First-principles data

[HSE] near-interfacial V_O in an amorphous La2O3/SiO2 bilayer, both layers amorphous, at a depth of 5.8 Å in amorphous SiO2 from interface 2, 2-fold coordinated by Si (remark: one site in one model; a metastable level; this method missed its lab check; includes rebonding): vertical charge transition level above the VBM of amorphous La2O3 (charge +1 → 0) = 4.60 eV, relaxation energy after the vertical transition from charge +1 to 0 = 3.29 eV, mass-weighted structural difference between the equilibrium geometries in charge states +1 and 0 = 19.6 amu^½ Å
[r²SCAN] bixbyite In2O3, V_In-Si_In, charge -2, C1 symmetry, local vibrational mode: the 2nd highest of 4: fractional contribution to the mode's kinetic energy from the larger contributor of 2 oxygen atoms 1.68 Å from the defect's silicon = 0.47, kinetic energy distribution (KED) fraction for the more weakly contributing of 2 O atoms located 1.68 Å from the defect Si = 0.29, KE(defect Si)/KE(mode) = 0.15, fractional contribution to the kinetic energy of the mode from one oxygen atom located 1.63 Å from the defect silicon = 0.06
[r²SCAN] manganese substituting for cobalt at the B20 CoSi(001)–O-terminated α-quartz SiO2(0001) coincidence interface, lowest-energy site, one solute atom per 1.54 nm², 8:7 surface unit cell match, twist angle 0°, SiO2 strain 2.9% and 1.8% (remark: an idealized interface, with no sites tried inside the SiO2; the partner has distorted; r2SCAN probably overstates its magnetism; the host has moments that may be an artifact; the interface was relaxed in a higher electronic state): shortest Mn–O interatomic distance involving the solute = 2.12 angstrom, shortest Mn–Si interatomic distance involving the solute = 2.50 angstrom, shortest Mn–Co interatomic distance involving the solute = 2.66 angstrom, Bader charge of the Mn solute = 0.86 e, on-site moment of the Mn solute by Hirshfeld population analysis = 3.76 μ_B, V_Voronoi of the Mn solute = 15.6 Å3
[HISS] corundum (Al2O3), Te_O, spin magnetic moments of 1 and 0 μB in charge states +1 and 0, respectively (remark: such values missed their lab check): reorganization energy in charge state +1, from the optimized geometry of charge state 0 = 1.39 eV, Huang–Rhys S of the final charge state +1 after a vertical transition at the geometry of charge state 0 = 33, effective harmonic phonon energy of the q = +1 potential energy curve in the +1/0 configuration coordinate diagram = 35 meV, reorganization energy in charge state 0, from the optimized geometry of charge state +1 = 1.50 eV, Huang–Rhys S of the final charge state 0 after a vertical transition at the geometry of charge state +1 = 37, effective harmonic phonon energy of the q = 0 potential energy curve in the +1/0 configuration coordinate diagram = 33 meV